Computed values

BeCdGe2P4 [I-4, #82]
functional: PET-OMAD-S (machine-learned potential)
bulk modulus: 80 GPa

PtAl7 [Fm-3m, #225]
functional: LDA
volume: 15.1 Å³ per atom

HfSiCSn [R3m]
functional: PBEsol
remark: without LO-TO splitting
top optical phonon: 854 cm⁻¹

Nb3Se2Te4 [P3m1, #156]
functional: r2SCAN+rVV10
volume: 26.3 Å³ per atom